Simulation summary

compound; space group; system; theory; remark; result
the gas-phase dissociative ionization e⁻ + C2H4 → C2H3 + H⁺ + 2 e⁻; -; parent molecule: ethylene; ωB97M-V//ωB97X-D3(BJ); -; minimum energy thermochemically required for the reaction at 0 K 18.15 eV
rhombohedral indium gallium zinc oxide; R3m, rhombohedral; Fe_{Ga}; DD-RSH-CAM; this method missed its lab check on levels; spectral width of the emission at T = 300 K (e⁻ capture, initial q = +1) 0.76 eV